gaseous indium triiodide (InI3), In atom (bonded to 3 I), gas phase, single molecule | RPBE ΔSCF on r²SCAN+rVV10 geometries (remark: its lab check passed, but lacked some of these elements) | In 3d5/2 core-level shift vs. In bonded to 3 C in gas-phase TMIn 1.77 eV
monoclinic (P21/c) Hf0.5Zr0.5O2 where La and Ge occupy 6.25% and 3.12% of the cation sites and compensating vacancies occupy 1.56% of the O sites, σ = 0, single SQS configuration, Zr15Hf14La2GeO63 | HSE06 on r²SCAN+rVV10 geometries (remark: not checked against measurements) | energy referenced to the polar Pca21 structure -35.8 meV per formula unit
rs-AlN with 12.5 cation% Ca and 12.5 cation% Ti, σ = 0, single SQS configuration, Al36Ca6Ti6N48 | HSE06 on r²SCAN+rVV10 geometries (remark: the same calculation in r2SCAN+rVV10 missed its lab check) | energy referenced to the wurtzite polymorph 259.0 meV per formula unit
gas-phase reaction Si3H8 + HF → SiH(SiH3)2F + H2 | CCSD(T)//PBE0-D3(BJ) | heat of reaction at 298 K (ΔH, negative if exothermic) -95.1 kJ mol⁻¹